orthorhombic Au2GeSe2S (#36) by r2SCAN+rVV10 -> volume per atom 23.5 Å³ per atom
MgZrAg (P4/nmm) by r2SCAN -> E_form -0.14 eV atom⁻¹
CuZn8Ta15N32 (C2) by r2SCAN -> K_0 191 GPa
CaLaCoNbO6 (Pc), (010) surface by r2SCAN -> surface energy σ 1.10 J m⁻²
triclinic NaAg7Cd4Si4Te8Se8 (#1) by r2SCAN+rVV10 -> volume per atom 28.0 Å³ per atom
trigonal PtSeS (#156) by r2SCAN+rVV10 -> volume per atom 19.8 Å³ per atom
orthorhombic DyMnOs (#74), (011) slab by r2SCAN -> surface energy σ 1.79 J m⁻²
MgHgSe2 (I-42d) by r2SCAN -> D_calc 5.71 g/cc, energy relative to the most stable decomposition products 17 meV per atom, cohesive energy of the solid 2.66 eV atom⁻¹